Computed values

At the PBE level, ScAl3B2N6 in P3m1 (under 16 GPa) shows a volumetric strain of -6.807 %.

According to PBE, Ge3Si3N8 in P-6 (-1% isotropic strain within the (0001) plane) has an electron band mass of 0.37 m_e.

At the LDA level, Zn2SeTe in P3m1 shows a hole effective mass mh* harmonically averaged over directions of 0.207 m_e, a modulus of rigidity (Hill average) of 27.93 GPa, a Young's modulus E in the Hill approximation of 72.90 GPa, an elastic constant C11 of 101.7 GPa and an elastic constant C12 of 46.13 GPa.

According to PBEsol, GaAlAsSb in R3m (-1% isotropic strain within the (10-10) plane) has a calculated E_gap of 0.40 eV.

According to PBEsol, GeSiO4 in P-6m2 has an electron band mass of 0.52 m_e.

At the r²SCAN level, Ta2ZrC3 in Immm (lattice parameters set to Ta2TiC3 values) shows an average nearest-neighbor distance of 2.194 angstrom and an average of the 6 shortest interatomic distances from the Zr site of 2.238 angstrom.

According to PBE, GeSi4C5 in I-4m2 (+2.4% biaxial strain in the (001) plane) has a volume of 11.2 Å³ per atom.

According to PBEsol, stannite Cu2CdGeSe4 in I-42m (-2.4% isotropic strain within the (001) plane) (remark: doubtful) has an avg. in-plane stress (+ = tension) of -1.709 GPa.

According to r²SCAN, Nb7Co6 μ phase has a DOS within ~0.4 eV of EF of 0.982 states/eV per atom.

According to LDA, Mg7SeTe6 in R-3m has a volume of 25.0 Å³ per atom.

At the MACE-MPA-0 (machine-learned potential) level, SrMgO2 in P4/mmm (remark: without LO-TO splitting) shows a maximum zone-center phonon frequency (no LO-TO splitting) of 454 cm-1.

According to r²SCAN+D3(BJ), Al2CS in R3m (-1.2% isotropic strain within the (0001) plane) has an electron band mass of 0.33 m_e.

At the PBE level, Ga2CO in P3m1 (under 7.5 GPa) shows a lattice parameter a of 3.289 angstrom, a length of lattice vector c of 5.195 angstrom, a crystallographic density Dx of 5.714 g/cc, an average nearest-neighbor distance of 1.961 angstrom, a shortest Ga nearest-neighbour distance of 1.930 angstrom and a first-shell Ga bond distance (max.) of 2.096 angstrom.

According to PBEsol, BiPO4 in Cmcm has a lattice parameter a of 6.995 angstrom, a b lattice parameter of 6.340 angstrom, a length of lattice vector c of 7.186 angstrom, a crystallographic density Dx of 6.335 g/cc, an average nearest-neighbor distance of 1.688 angstrom and a shortest Bi nearest-neighbour distance of 2.400 angstrom. Measurements on BiPO4 (P21/m) find a density of 6.323 g/cm³.

At the PBE+D3(BJ) level, Hf3ZrS5Se3 in Cm (-1% biaxial strain in the (100) plane) shows a strain energy Es of 2.167 meV atom⁻¹ and an avg. in-plane stress (+ = tension) of -1.572 GPa.

At the LDA level, RuTiV2O8 in Imm2 shows a formation energy of -2.55 eV atom⁻¹.